amorphous InGaZnO4, In atom (with a share of the trapped electrons; neighbours O at 2.14, 2.17, 2.18 and 2.23 Å; nearest metal In at 2.70 Å; 1.75 Å from the defect) at an O vacancy (charge 0; the missing O was bonded to 2 In and 1 Zn; nearest metals In at 1.8 Å, In at 1.8 Å, Zn at 2.9 Å, Zn at 3.4 Å and Ga at 3.6 Å) / HSE06 ΔSCF on r2SCAN geometries (remark: not checked against measurements; a learned potential made the glass) / indium 3d core-level binding energy minus its mean value in the film without defects: -0.78 eV